Calculated properties

formula & space group & theory & remark & result \\
\hline
YPtGa₅ & P4/mmm & r2SCAN & - & theoretical band gap 0.00 eV \\
Gd₂Au₃In₅ & Cmc2₁ & r2SCAN & the magnetic order is undecided & largest atomic moment 7.15 μB; magnetisation 0.01 T; size of the spin polarisation at Fermi level 1 %; lead of parallel spins over the best other order -7 meV per magnetic atom \\
Hf₂CuAl₃ & R3̄m & r2SCAN & - & ratio of the second-greatest to the greatest of the three principal plasma energies 0.96; share of sunlight that a flat surface absorbs 45 %; transmittance of daylight through a film 10 nm thick 22.9 %; plasmonic quality −ε1/ε2 at 555 nm 0.00; reflectance at 555 nm 50 %; contrast of the reflectance between polarisations at 555 nm 5 points \\
BeTe & F4̄3m & r²SCANh & - & volume 22.6 Å³/atom \\